formula; symmetry; system; theory; remark; ω_max(Γ) [1/cm]
rhombohedral SbN₉; R3̄; -; PET-OMat-S+D3(BJ) (machine-learned potential); without LO-TO splitting; 2259
tetragonal MgPt₅P; P4/mmm; -; PET-OMat-S (machine-learned potential); without LO-TO splitting; 315
Ge4SSeTe2; R-3m; at 1.5 GPa; DFT-r2SCAN; without LO-TO splitting; 215
trigonal SrSnSeO₆; P312; -; PET-OMat-S (machine-learned potential); without LO-TO splitting; 639
monoclinic Y₆C₃Se₂S; C2/m; at 3 GPa; MACE-MPA-0 (machine-learned potential); without LO-TO splitting; 429
Na2LaO6I; R-3; +1% biaxial strain in the (11-20) plane; DFT-PBEsol; without LO-TO splitting; 724
ZrTaN2; P-3m1; -; optB88-vdW; without LO-TO splitting; 482
monoclinic Rb₂I₂BrCl; Cm; shear strain of +2.25% between the [001] and [010] directions; DFT-PBEsol; without LO-TO splitting; 186
trigonal NiCu₃Ag₂; P3̄m1; +2% uniaxial deformation along [0001]; DFT-r2SCAN; without LO-TO splitting; 258
tetragonal Cs₃KPt₂H₄; P4̄m2; -; DFT-r2SCAN; without LO-TO splitting; 2013
monoclinic SrCaI₄; P2/m; (100)-plane biaxial strain: +2%, cell clamped out of plane; SevenNet-0+D3(BJ) (machine-learned potential); without LO-TO splitting; 166
NbAl; Cmcm; -; DFT-r2SCAN; without LO-TO splitting; 475
orthorhombic GaSc₃InN₅; Imm2; -; DFT-r2SCAN; without LO-TO splitting; 661
tetragonal Hf₃V₃C₅N; P4/mmm; -; MACE-MPA-0 (machine-learned potential); without LO-TO splitting; 693
monoclinic ZnTeO₄; P2/c; +3.6% equibiaxial strain in (010); DFT-PBEsol; without LO-TO splitting; 713
tetragonal EuTi₂Ir₂; I4/mmm; -; DFT-r2SCAN; without LO-TO splitting; 289
InAlPBi; P2221; -; PET-OMAD-S (machine-learned potential); without LO-TO splitting; 370
tetragonal Rb₂TiCl₄Br₂; I4/mmm; -; PET-OMat-S+D3(BJ) (machine-learned potential); without LO-TO splitting; 325
tetragonal Ca₄ZnO₅; I4; shear strain of +5.4% between the [001] and [110] directions; MACE-MPA-0+D3(BJ) (machine-learned potential); without LO-TO splitting; 441
cubic Ti₃PbB; Pm3̄m; -; DFT-HSE06; without LO-TO splitting; 673
tetragonal MgNb₂Ni₃; P4/mmm; +0.8% equibiaxial strain in (001); DFT-r2SCAN; without LO-TO splitting; 291
monoclinic Ga₂B₂As₂PSb; P2; -; DFT-r2SCAN; without LO-TO splitting; 620
hexagonal Ta₂P₃; P6̄m2; -; HSE12s; without LO-TO splitting; 561
monoclinic Ga₂Al₃As₅; Cm; at 1 GPa; DFT-r2SCAN; without LO-TO splitting; 377